Simulation summary

- Ag₂MgGeTe₄ (No. 121): r2SCAN shear modulus of elasticity 14 GPa, Young's modulus 37 GPa
- BaSrCa₂Si₂O₈ (No. 147): diffusion Monte Carlo on cohesion (with LDA's fixed nodes) E_coh (DMC) 6.04 eV per atom